Within r2SCAN, vacancy-mediated migration of nickel in TiN (Fm-3m) (replacing titanium, with a titanium-site vacancy as its partner) is found to have a Q_Bader(Ni), lowest-energy state of 1.07 e, a local magnetic moment on Ni in the most stable configuration of 1.46 Bohr magnetons, a relaxation volume in the lowest-energy state of -3.7 Å3 and a shortest Ni-N distance in the lowest-energy state of 2.12 angstrom. Within r2SCAN on r2SCAN+rVV10 geometries, a surface Ni atom (bonded to 5 Si, and to 2 C of the adsorbate; 0.1 Å above the adsorbate-free surface's top heavy atom) beside reacted Pt(MeCp)Me3 (split into C2H6Pt (on Ni and Si), C6H7 (on Ni and Si) and CH3 (on Si)) on clean (010)-oriented NiSi surface (Pnma convention, b shorter than a and c) (adsorbed at a surface density of 0.89 × 10¹⁴ per cm²) (remark: the thin slab distorts; the surface is metastable, as it has a lower form; other products may be lower) is found to have a Bader charge on Ni in the ground state of -0.06 e and a Bader charge of Ni with the core hole (hole charge included) of 0.21 e.